First-principles data

HSE run on HfZrO4 (Pc), Al on Zr's site next to W on Hf's site, polar orthorhombic phase, Hf and Zr in alternate (001) planes, charge +2, spin 1/2, about C1 symmetry, nucleus: O with 1 Al at 1.93 Å, 1 Hf at 2.28 Å and 1 Zr at 2.53 Å, with the most spin finished: ¹⁷O principal hyperfine coupling constant (smallest in magnitude) = 67.8 MHz, ¹⁷O principal hyperfine coupling constant (middle by magnitude) = 68.4 MHz, principal component of A(¹⁷O) with the largest absolute value = -283 MHz, core-polarization contribution to the ¹⁷O isotropic hyperfine coupling constant = 101 MHz
LC-ωPBE-D3(BJ)/SMD//B3LYP-D4 run on Ti–O scission reaction between HF and a water-solvated titanium silicate cluster (Ti(OH)₃-OSi(OH)₃), 3 further explicit waters, etchant at 1 mol/L, a path on which the metal first binds the new group (remark: this method missed its lab check; the change with temperature is unreliable; the metal has fewer neighbors than in many solids, so may react far more easily than its film; the metal may hold too few waters; ωB97M-V's barriers on metals are below measured ones; forms with a further bridge, which can be much lower, were left out) finished: log10 of the pseudo-first-order Eyring rate constant per bond in s⁻¹ at 80 °C and 1 mol/L etchant = 7.5
HSE06 on r²SCAN geometries run on amorphous mixed oxide of indium, gallium and zinc in the atomic proportions 1:2:1, In atom (bonded to 5 O at 2.07 to 2.39 Å), defect-free, quenched sample 6 (remark: such values missed their lab check, which had only other elements; a learned potential made the glass) finished: C_Q(¹¹⁵In) = 194 MHz
HISS run on As vacancy with 2 added H near the interface of Al₂O₃ on Ga-terminated GaAs(001), 1.7 Å into the GaAs from interface 1, the upper cation-terminated (001) face of GaAs against Al2O3 (remark: one site in one model; one charge is only metastable; includes a wider rearrangement of the stack; the same calculation in HSE06 missed its lab check) finished: Fermi level position above the GaAs VBM where the stable charge state changes between -1 and -2 = 2.57 eV, Fermi level position above the GaAs VBM where the stable charge state changes between -1 and -3 = 2.18 eV
HSE06-D3(BJ)//r²SCAN+rVV10 run on bare a-Al₂O₃, etch step Cl2(g) → Cl (on 1 Al) + Cl (on 1 O), with the surface's Al-O formed (Cl2 breaking its Cl-Cl bond), 1.11 nm² cell (remark: one patch of a glass that a learned potential made) finished: theoretical band gap of the thin slab before the reaction step, including surface states = 5.36 eV, highest occupied level of the slab relative to the vacuum level before reaction = -8.05 eV, energy of the lowest unoccupied state of the initial slab, referenced to vacuum = -2.69 eV, theoretical E_gap (thin slab, incl. surface states, TS) = 2.82 eV, theoretical bandgap of the thin slab with surface states in the adsorbed-product configuration = 3.30 eV
HSE06 on r²SCAN+rVV10 geometries run on indium and gadolinium co-doped AlN, hexagonal BN-like polymorph with planarity enforced, 12.5% and 12.5% of cation sites respectively, stress-free, one quasi-random Al36In6Gd6N48 cell (remark: not checked against measurements) finished: energy relative to the wurtzite phase = 272.4 meV per formula unit
r²SCAN run on hexagonal Ti₃SiC₂ (titanium carbosilicide) (#194), platinum incorporated on the silicon sublattice (remark: not checked against measurements) finished: solution energy of Pt relative to bulk Pt and bulk Si = -0.13 eV
PBEsol ΔSCF on r²SCAN+rVV10 geometries run on Mo(110)-(2×1) with 0.5 ML of O in threefold hollow sites, C atom (in C6H14N; bonded to 3 H and C; one of 4 alike) of the adsorbed product of the step SiH3(NiPr2) → SiH3* + NiPr2*, coverage 0.89 per nm² (remark: its lab check passed, but had no case like this; the product may have lower forms) finished: C 1s core-level binding energy relative to EF (calibrated against one experimental peak) = 284.27 eV
HSE run on C-type yttrium sesquioxide, silicon incorporated on the yttrium sublattice, charge 0, spin 1/2, on the Y site with 6 O at a mean 2.28 Å, about C1 symmetry, nucleus: Y with 6 O at 2.20 to 2.65 Å, with the most spin (remark: this charge is never the stable one) finished: ∫(ρ↑ − ρ↓) dV over the atom's Voronoi cell = 0.234 electrons, net s-electron spin within the atom's projector augmented-wave sphere = 0.018 electrons, site-projected net spin of p character (PAW sphere) = 0.035 electrons, integrated d spin density inside the atomic PAW sphere = 0.101 electrons, f component of the site's PAW-sphere spin magnetisation = 0.002 electrons
LAK on r²SCAN geometries run on Zn-doped 3C-SiC (F-43m) with 6.25% of the C sites substituted (3.0×10²¹ cm⁻³), periodic array of neutral dopants, at the undoped r2SCAN lattice, no spin-orbit coupling (remark: not checked against measurements; one dopant per cell can't show mixed charge states) finished: number of mobile carriers per dopant in the bands of the host = 0.00
r²SCAN+rVV10 run on amorphous SiO2 of ordinary density, built by bond switching, reaction Si-O + HBr → Si-Br + H-O of one molecule with one Si-O bond, at one 1.6 Å bond picked as typical, with the attacked Si bonded to 4 O, and the leaving O to 2 Si at an angle of 155° to the bond, in the product (remark: the glass is a bond-switching model; the attacked bond doesn't fully break) finished: leaving-group distance d(Si–O_lg) at the attacked Si = 1.79 Å, distance between the attacked Si and the Br of the molecule = 2.44 Å, internuclear distance r from the transferred H to the Br of the attacking molecule = 3.82 Å, internuclear distance r from the migrating H to the leaving-group O = 0.98 Å
r²SCAN run on cubic zinc telluride, vacancy-hydrogen pair (Vac_Te–Hᵢ), charge +1, C2v symmetry, local vibrational mode: the 2nd highest of 4 found about its light atoms, a bend or wag of H across its bonds to Zn and Zn finished: H→D isotope shift of the defect's harmonic vibrational frequency = -210.1 cm-1, ratio of harmonic wavenumbers before and after replacing the H atom in the defect with deuterium = 1.404
r²SCAN run on amorphous indium gallium oxide with an atomic In:Ga ratio of 1:2, Ga atom (bonded to 4 O; 2.59 Å from the defect) at interstitial H (charge -1; as a hydroxyl; nearest metals Ga at 2.5 Å, Ga at 2.6 Å, In at 2.7 Å, In at 3.2 Å and Ga at 3.2 Å) (remark: not checked against measurements; a learned potential made the glass; metals trap two of the electrons, and in HSE06 such forms are almost never as stable as charge +1; without the cell's charged background, about 0.2 eV higher per unit of positive charge; with the core hole its sign may differ) finished: initial-state Ga 1s core-level binding energy shift relative to the Ga average in the defect-free film = 0.43 eV, initial-state ΔBE(Ga 1s) vs. the same atom without the defect = 0.03 eV
PBEsol + Landauer transport run on Mn at the (202̄1)[12̄10] symmetric tilt boundary in hexagonal close-packed Ru, substituting for Ru, 4.18 solute atoms per nm² (remark: the same calculation in r2SCAN missed its lab check on pure metals' clean boundaries; what a magnetic solute adds depends strongly on the functional; may not be converged) finished: specific resistance, ↑ spin channel only = 1.22 fΩ m², spin-down specific resistance = 1.21 fΩ m²
optB88-vdW on rev-vdW-DF2 geometries run on bare θ-TaN(0001), Ta termination, ordered monolayer of the thiol C12H26S (R-SH → RS* + ½ H2, R = dodecyl), 5.38 molecules per nm², 2 per cell (remark: not checked against measurements; noisy by about 0.05 eV) finished: WF of the uncoated surface = 5.27 eV
LDA run on Zn-W co-doped wurtzite GaN with 37.5% Zn and 12.5% W on the cation sites, stress-free, one quasi-random Ga24Zn18W6N48 cell, uniform polarization reversal through the layered hexagonal structure (remark: not checked against measurements; a structure has almost no gap, so the k-mesh may be too coarse; an electronic state is unsure) finished: transition-state energy for polarization switching, relative to the initial polar state = 203.5 meV per formula unit, total energy change on polarization reversal with the dopant configuration frozen = 8.9 meV per formula unit
CCSD(T)//ωB97X-D3(BJ) run on the gas-phase protolysis SiH3N(CH3)2 + CH3SH → SiH3SCH3 + HN(CH3)2 finished: molar reaction enthalpy ΔrH at T = 298 K = -2.8 kJ/mol
r²SCAN run on amorphous indium gallium oxide with an atomic In:Ga ratio of 1:5, Ga atom (bonded to 4 O; 2.66 Å from the defect) at an O vacancy (charge +2; the missing O was bonded to 1 In and 2 Ga; nearest metals In at 1.9 Å, Ga at 2.0 Å, Ga at 2.6 Å, Ga at 2.7 Å and In at 3.3 Å) (remark: not checked against measurements; a learned potential made the glass; includes a lasting rearrangement of the glass; without the cell's charged background, about 0.2 eV higher per unit of positive charge; with the core hole its sign may differ) finished: initial-state Ga 1s core-level binding energy shift relative to the Ga average in the defect-free film = 0.40 eV, initial-state ΔBE(Ga 1s) vs. the same atom without the defect = 0.22 eV
r²SCAN-D4/SMD//B3LYP-D4 run on anionic H₂PO₄⁻ cleavage of the Sn-O bond of the Sn(CH₃)(OH)₂-OSn(OH)₂CH₃ cluster (tin-oxo resist model) in water, 3 further explicit waters, etchant at 1 mol/L, a path on which the metal first binds the new group (remark: this method missed its lab check; the change with temperature is unreliable; rough, as its top isn't a saddle; the metal has fewer neighbors than in many solids, so may react far more easily than its film; the metal may hold too few waters; ωB97M-V's barriers on metals are below measured ones; forms with a further bridge, which can be much lower, were left out) finished: log10 of the pseudo-first-order Eyring rate constant per bond in s⁻¹ at 80 °C and 1 mol/L etchant = 9.1, log10 of the pseudo-first-order Eyring rate constant per bond in s⁻¹ at 160 °C and 1 mol/L etchant = 10.0
RPBE on rescaled rev-vdW-DF2 geometries run on F in-diffusion at the Ru/Si-terminated CsCl-type RuSi(110) surface, the most weakly bound atom of an adsorbed layer of 9.6 F atoms/nm² (7 per cell), with the others left on the surface, from its most stable site on the surface to that up to 2.15 Å deep (remark: not checked against measurements; metastable, as a structure with another adatom moved lies lower; the saddle leads to a state with a displaced host atom) finished: zero-point-exclusive overall barrier height = 3.84 eV
RPBE//rev-vdW-DF2 run on the reaction SiCl4* → SiCl3* + Cl* on Ni-terminated δ-Ni2Si(100) (axes b < a < c) precovered with 3.8 SiCl per nm², 1.05 nm² cell (remark: the saddle is mainly another motion than the bond's breaking; the clean surface's value is doubtful) finished: difference in gas-referenced transition-state energy between the covered and clean surfaces (covered − clean) = 0.44 eV
r²SCAN run on Ti₃AlC(001)/a-HfO₂/Ti₃AlC(001) MIM structure, O atom (bonded to 3 Hf at 1.99 to 2.04 Å; 2.5 Å from the defect's centre; 4.7 Å into the amorphous HfO2 from the electrode's outer plane) at an O vacancy (3.8 Å into the amorphous HfO2 from the electrode's outer plane) in a stack (remark: one small model of the interface; the stack's own moments are left out) finished: ground-state Bader charge of O = -1.33 e, number of electrons gained by the core-ionized atom in bands within ~1 eV of EF = 0.00
RPBE run on substitutional F at the Σ5(310)[001] symmetric tilt grain boundary in fcc Cu, one F atom per 0.20 nm² of boundary, pulled along its normal at 0 K with the lateral lattice held, 40-site bicrystal 3.6 Å across at its narrowest with boundaries 12 Å apart, strain counted from the clean bicrystal's length, tension positive (remark: not fully relaxed; a rearranged structure's, as it has already given way in part) finished: tensile stress at 12.75% strain = 5.1 GPa, tensile stress at 13.5% strain = 5.6 GPa, tensile stress at 15% strain = 3.9 GPa
HSE06-D3(BJ)//r²SCAN+rVV10 run on otherwise clean GaP(110), reaction H2(g) + CH3* → H* + CH4(g) (exchange with a surface group; the molecule's H atom bonds to the surface group's C atom, and the rest of the molecule stays on the surface) at a surface Ga atom, a neighbouring P bears H, 1.25 nm² cell (remark: not checked against measurements) finished: energy of the transition state with respect to the infinitely separated reactants = 1.23 eV, reverse barrier from the adsorbed products = 1.47 eV